r2SCAN+rVV10 predicts that triclinic HgIn2Se3S (P1) has a band center ε_4p − E_VBM of occupied Se states of -2.10 eV, a per-atom electron population of the occupied S(3p) states of 4.7 and a band center ε_3p − E_VBM of occupied S states of -2.35 eV.